| compound | symmetry | case | method | remark | result |
|---|---|---|---|---|---|
| amorphous InGaZnO₄ quenched at 3 K/ps | - | In atom (bonded to 6 O at 2.06 to 2.23 Å), defect-free, quenched sample 2 | r2SCAN with semicore states | such values missed their lab check, which had only other elements; a learned potential made the glass; the sign means little, as η is near 1 | quadrupole coupling C_Q of ¹¹⁵In 182 MHz |
| zirconium trialuminide | I4/mmm, no. 139 | W dopant on an Al site (W(Al)), the 4e Al site, D023 structure | PBEsol + defect scattering theory | not checked against measurements | residual resistivity in the dilute limit (averaged over directions) 48.1 μΩ cm per at.% |
| the reaction CH3CH2C* → CH3CHC* + H* on Al-terminated Al3Ta(110) | - | - | harmonic transition-state theory on RPBE//rev-vdW-DF2 | - | log10 of the forward rate constant in s⁻¹ (200 °C) -0.1; log10 of the forward rate constant in s⁻¹ (300 °C) 2.1; log10 of the forward rate constant in s⁻¹ (400 °C) 3.7; log10 of the backward rate constant in s⁻¹ (300 °C, per site at unit coverages) 5.2 |
| hcp Ru(0001) / Pd3Si-terminated Fe2P-type Pd2Si(0001) junction | - | listed from the bottom up, matched at 16:3 surface cells, strained by up to 1.8%, each crystal's close-packed rows turned from the last one's by 21° | DFT (PBEsol) | the same calculation in r2SCAN missed its lab check; an idealized interface | work of adhesion (between the lower Ru and the upper Pd2Si) 3.58 J/m² |
| initially bare rutile SnO2(110), after adsorbing 7.0 HCl per nm² | - | 1.29 nm² cell | r2SCAN+rVV10 | a rebuilt layer, which a real surface needn't reach; from a provisional projection; sensitive to the slab's thickness | mean Cl-Sn ICOHP (added Cl bonded to 1 Sn) -5.18 eV; mean Cl-Sn bond order ICOBI (added Cl bonded to 1 Sn) 0.69 |
| amorphous SiO2 | - | reaction Si-O + HCl → Si-Cl + H-O of one molecule with one Si-O bond, lowest found in a search over such bonds | PBE0-D3(BJ) on r2SCAN+rVV10 geometries | the same calculation in r2SCAN+rVV10 missed its lab check on reaction energies; a learned potential made the glass | reaction energy (from the free gas and the empty glass, negative if favourable) -0.45 eV |
| hydrogen interstitial defect in a-In-Zn-O, In/Zn = 1/3 | - | 153-atom sample no. 2, Fermi level at the conduction band minimum, against ½H2 | r2SCAN meta-GGA | a learned potential made the glass; not checked against measurements; the trap may ionise in a larger cell; includes a lasting rearrangement of the glass | formation energy at the most stable site (charge -1, as a hydroxyl beside two trapped electrons) 0.76 eV |
| the gas-phase dissociative electron attachment e⁻ + GeCl3(NEt2) → GeCl2(NEt2) + Cl⁻ | - | - | r2SCAN-D4//ωB97X-D3(BJ) | not checked against measurements | thermochemical threshold energy at 0 K 0.04 eV |
| β-silicon nitride | - | B dopant on a N site (B(N)), 2c (on the threefold axis) N site, neutral, B relaxed off the site, 1e20 defects/cm³, averaged over directions | HSE06 (partly with r2SCAN force constants) + T-matrix and Boltzmann transport | the same calculation in r2SCAN missed its lab check; this method makes the pure crystal's conductivity far too high | lattice thermal conductivity at 300 K (with only the defect's mass change) 201 W/(m K); lattice thermal conductivity at 300 K (with only the defect's force-constant change) 132 W/(m K) |
| a-ZrO₂-coated a-Al₂O₃ | - | O atom (bonded to 2 Al at 1.79 to 1.86 Å and 1 Zr at 2.06 Å; 2.9 Å from the defect's centre; 1.0 Å into the amorphous Al2O3 from the interface) at interstitial H (charge +1; at the interface) in a stack | PBEsol ΔSCF on HSE06 geometries | atoms' shifts narrowly missed their lab check; one small model of the interface; includes this model's interface dipole | core-level O 1s binding-energy shift (relative to the mean line inside the amorphous ZrO2 without the defect) 1.00 eV; initial-state part of the O 1s shift (relative to the mean line inside the amorphous ZrO2 without the defect) 0.25 eV; final-state (screening) part of the O 1s shift (relative to the mean line inside the amorphous ZrO2 without the defect) 0.75 eV |
| Hf₃Sb | I-4, no. 82 | r2SCAN structure | r2SCAN with spin–orbit coupling + Boltzmann transport with a constant mean free path | the same calculation in r2SCAN missed its lab check; so anisotropic that a polycrystal's value can lie far from the mean | ordinary weak-field Hall coefficient at 295 K (negative if electron-like) (field along a) -8.70 ×10⁻¹⁰ m³/C; ordinary weak-field Hall coefficient at 295 K (negative if electron-like) (field along c) -4.87 ×10⁻¹⁰ m³/C; ordinary weak-field Hall coefficient at 295 K (negative if electron-like) (averaged over directions) -7.42 ×10⁻¹⁰ m³/C |
| the gas-phase ion-pair formation e⁻ + ZrCl2I → ZrCl2⁺ + I⁻ + e⁻ | - | - | PBE0-D3(BJ)//ωB97X-D3(BJ) | not checked against measurements | thermochemical threshold energy at 0 K 8.03 eV |
| HF₂⁻-induced Si–O bond scission in Si(CH₃)₃–OSiH₃ (low-k OSG cluster model) in aqueous solution | - | 3 further explicit waters, etchant at 1 mol/L, associative path | r2SCAN-D4/SMD//B3LYP-D4 | this method missed its lab check; the change with temperature is unreliable | log10 of the Eyring rate per bond in s⁻¹ (80 °C, 1 mol/L of etchant) -1.1 |
| titanium carbide | Fm-3m, no. 225 | W diffusing by the vacancy mechanism, on Ti's site, paired with a vacancy of Ti | r2SCAN meta-GGA | - | Bader charge of W (in the lowest state) 1.56 e; magnetic moment of W (in the lowest state) 0.0 μB; relaxation volume (in the lowest state) -0.8 Å³; shortest W-C distance (in the lowest state) 1.97 Å |
| one adsorbed Cu atom at an A-type step (square microfacet) of Cu(111) with an alternating Cu–Ge step edge | - | - | transition-state theory on r2SCAN+rVV10 | this method missed its lab check on barriers; the added element's arrangement is assumed | rate per path of hopping along the step's foot (25 °C) 4.5e+06 s⁻¹; rate per path of hopping along the step's foot (100 °C) 7.1e+07 s⁻¹; rate per path of hopping along the step's foot (250 °C) 1.6e+09 s⁻¹; rate per path of hopping along the step's foot (400 °C) 9.2e+09 s⁻¹ |
| unsupported AlN(110) film (NaCl structure, Fm-3m, 7 cation layers) | - | bare | PBEsol on r2SCAN+rVV10 geometries | not checked against measurements | surface energy (mean of both faces) 3.44 J/m²; energy relative to the bulk wurtzite (P63mc) phase 911.8 meV per cation; energy of the crystal that it was cut from relative to the bulk wurtzite (P63mc) phase 207.2 meV per cation; magnitude of the difference between its faces' vacuum levels 0.02 eV |